Simulation summary

triclinic C34H18O20Sr5 (P-1) / r2SCAN+rVV10 / average Bader volume per Sr atom: 16.8 Å^3 / average Bader volume per H atom: 6.6 Å^3 / average Bader volume per C atom: 9.1 Å^3 / average Bader volume per O atom: 15.5 Å^3
triclinic C11H11CuNO7 (P-1) / r2SCAN+rVV10 / average Bader volume per N atom: 13.0 Å^3 / average Bader volume per H atom: 3.7 Å^3 / average Bader volume per Cu atom: 9.9 Å^3 / average Bader volume per C atom: 8.8 Å^3 / average Bader volume per O atom: 17.2 Å^3
tetragonal Li2CaSiSe4 (I-42m) / DFT-r2SCAN / average Bader volume per Li atom: 3.9 Å^3 / average Bader volume per Ca atom: 15.3 Å^3 / average Bader volume per Si atom: 7.7 Å^3 / average Bader volume per Se atom: 37.4 Å^3
monoclinic C6H4N2S2 (P2_1/c) / r2SCAN+rVV10 / average Bader volume per C atom: 10.0 Å^3 / average Bader volume per H atom: 5.8 Å^3 / average Bader volume per N atom: 17.0 Å^3 / average Bader volume per S atom: 23.9 Å^3